CrBr3, nanosheet / GGA-PBE / electron affinity: 4.53 eV
GaAl2PAs2 (space group P3m1) / PET-OMat-S (machine-learned potential) / V/N: 22.7 Å^3/atom